DFT results

Compound & Theory & Remark & ΔE of reaction with adsorbates at infinite separation [eV] \\
\hline
reaction BH$_{3}$* + Br* → BH$_{2}$* + HBr* on the W(110) surface & optB88-vdW//rev-vdW-DF2 & not checked against measurements & 2.26 \\
bond scission of adsorbed CH$_{3}$CH(CH$_{3}$)OH that gives CH$_{3}$CH(CH$_{2}$)OH* and H* on platinum (111) & RPBE//rev-vdW-DF2 & not checked against measurements & 0.20 \\